We ran r²SCAN on TiV6Mn2 (C2/m) and found that its elastic stiffness C44 is 44.8 GPa, its elastic stiffness C55 is 67.1 GPa, its elastic stiffness C66 is 41.8 GPa, its elastic stiffness C15 is 19.4 GPa, its elastic stiffness C25 is 12.0 GPa and its elastic stiffness C35 is -28.2 GPa. When C$_{10}$H$_{18}$O$_4$Pb (P$\bar{1}$) is calculated with r2SCAN+rVV10, the elastic stiffness C11 is 18.8 GPa, the elastic stiffness C12 is 8.5 GPa, the elastic stiffness C13 is 8.8 GPa, the elastic stiffness C22 is 29.3 GPa, the elastic stiffness C23 is 5.5 GPa and the elastic stiffness C33 is 34.6 GPa. When RhY$_7$Br$_{12}$ (R$\bar{3}$) is calculated with r2SCAN+rVV10, the elastic stiffness C15 is -1.3 GPa. We ran r²SCAN on AlNbZrC (P6$_3$mc) and found that its elastic stiffness C11 is 306 GPa, its elastic stiffness C12 is 79.8 GPa, its elastic stiffness C13 is 97.8 GPa, its elastic stiffness C33 is 265 GPa and its elastic stiffness C44 is 123 GPa. We ran r2SCAN+rVV10 on Rb$_2$GeSe$_3$ (C2/m) (remark: elastically unstable) and found that its elastic stiffness C11 is 28.6 GPa, its elastic stiffness C12 is 3.5 GPa, its elastic stiffness C13 is 13.2 GPa, its elastic stiffness C22 is 42.6 GPa, its elastic stiffness C23 is 7.3 GPa and its elastic stiffness C33 is 37.9 GPa. We ran r2SCAN+rVV10 on SnTe$_3$ (P4/nmm) and found that its elastic stiffness C11 is 75.7 GPa, its elastic stiffness C12 is 57.4 GPa, its elastic stiffness C13 is 32.4 GPa, its elastic stiffness C33 is 60.5 GPa, its elastic stiffness C44 is 3.4 GPa and its elastic stiffness C66 is 50.0 GPa. When GaAgSr$_3$ (Cmcm) is calculated with r2SCAN+rVV10, the elastic stiffness C44 is 14.6 GPa, the elastic stiffness C55 is 12.6 GPa and the elastic stiffness C66 is 13.4 GPa. We ran r2SCAN+rVV10 on C4H2F2N2O3 (P212121) and found that its elastic stiffness C44 is 9.7 GPa, its elastic stiffness C55 is 15.6 GPa and its elastic stiffness C66 is 17.5 GPa. We ran r²SCAN on Al$_9$Ni$_3$Mg$_2$ (C2/c) and found that its elastic stiffness C46 is 12.2 GPa. We ran r²SCAN on Al$_2$GaZr$_2$ (Fdd2) and found that its elastic stiffness C11 is 243 GPa, its elastic stiffness C12 is 51.9 GPa, its elastic stiffness C13 is 51.8 GPa, its elastic stiffness C22 is 229 GPa, its elastic stiffness C23 is 79.0 GPa and its elastic stiffness C33 is 209 GPa. When Rh$_6$TiGe (P4/mmm) is calculated with r²SCAN, the elastic stiffness C11 is 428 GPa, the elastic stiffness C12 is 115 GPa, the elastic stiffness C13 is 197 GPa, the elastic stiffness C33 is 357 GPa, the elastic stiffness C44 is 161 GPa and the elastic stiffness C66 is 47.7 GPa. We ran r²SCAN on Pt$_4$Mg$_4$Sc$_5$ (I4/m) and found that its elastic stiffness C11 is 108 GPa, its elastic stiffness C12 is 81.3 GPa, its elastic stiffness C13 is 79.8 GPa, its elastic stiffness C33 is 133 GPa, its elastic stiffness C44 is 35.2 GPa and its elastic stiffness C66 is 18.4 GPa. When CuIrHfSc (F$\bar{4}$3m) is calculated with r²SCAN, the elastic stiffness C11 is 208 GPa, the elastic stiffness C12 is 133 GPa and the elastic stiffness C44 is 69.8 GPa. When C$_3$H$_{12}$NNaO$_8$P$_2$ (P$\bar{1}$) is calculated with r2SCAN+rVV10, the elastic stiffness C24 is 9.5 GPa, the elastic stiffness C25 is -3.4 GPa, the elastic stiffness C26 is 2.8 GPa, the elastic stiffness C34 is 12.2 GPa, the elastic stiffness C35 is -6.0 GPa and the elastic stiffness C36 is -5.4 GPa. We ran r²SCAN on V$_2$ScB$_6$ (P6/mmm) and found that its elastic stiffness C11 is 639 GPa, its elastic stiffness C12 is 64.4 GPa, its elastic stiffness C13 is 90.1 GPa, its elastic stiffness C33 is 311 GPa and its elastic stiffness C44 is 225 GPa. When In$_2$CuLa$_8$ (C2/m) is calculated with r²SCAN, the elastic stiffness C46 is 0.7 GPa. We ran r²SCAN on Gd8Sn3O8 (C2/m) and found that its elastic stiffness C44 is 46.9 GPa, its elastic stiffness C55 is 45.3 GPa, its elastic stiffness C66 is 44.3 GPa, its elastic stiffness C15 is 5.3 GPa, its elastic stiffness C25 is 0.4 GPa and its elastic stiffness C35 is -2.0 GPa. When Al$_4$FeY (Pmma) is calculated with r²SCAN, the elastic stiffness C44 is 87.7 GPa, the elastic stiffness C55 is 66.3 GPa and the elastic stiffness C66 is 94.3 GPa. We ran r²SCAN on Zn$_2$NiCa$_2$ (C2/m) and found that its elastic stiffness C44 is 23.0 GPa, its elastic stiffness C55 is 18.0 GPa, its elastic stiffness C66 is 19.8 GPa, its elastic stiffness C15 is -1.2 GPa, its elastic stiffness C25 is 6.5 GPa and its elastic stiffness C35 is -5.2 GPa. When americium(II) iodide (AmI$_2$) (P2$_1$/c) is calculated with r2SCAN+rVV10, the elastic stiffness C11 is 22.8 GPa, the elastic stiffness C12 is 18.6 GPa, the elastic stiffness C13 is 13.3 GPa, the elastic stiffness C22 is 50.8 GPa, the elastic stiffness C23 is 13.1 GPa and the elastic stiffness C33 is 34.4 GPa. We ran r²SCAN on Ba<sub>2</sub>Zn(BO<sub>3</sub>)<sub>2</sub> (C2/m, no. 12) and found that its elastic stiffness C44 is 13.3 GPa, its elastic stiffness C55 is 23.0 GPa, its elastic stiffness C66 is 59.4 GPa, its elastic stiffness C15 is -6.8 GPa, its elastic stiffness C25 is 6.0 GPa and its elastic stiffness C35 is -0.8 GPa. We ran r²SCAN on ScAu5 (C2/m) and found that its elastic stiffness C46 is -12.8 GPa. When AuPd$_3$Ca$_2$As$_4$ (P$\bar{4}$m2) is calculated with r²SCAN, the elastic stiffness C11 is 121 GPa, the elastic stiffness C12 is 74.6 GPa, the elastic stiffness C13 is 89.3 GPa, the elastic stiffness C33 is 141 GPa, the elastic stiffness C44 is 24.3 GPa and the elastic stiffness C66 is 15.7 GPa. We ran r²SCAN on Ir$_2$Rh$_3$Ba$_2$B$_4$ (Fmmm) and found that its elastic stiffness C44 is 68.7 GPa, its elastic stiffness C55 is 75.2 GPa and its elastic stiffness C66 is 74.8 GPa.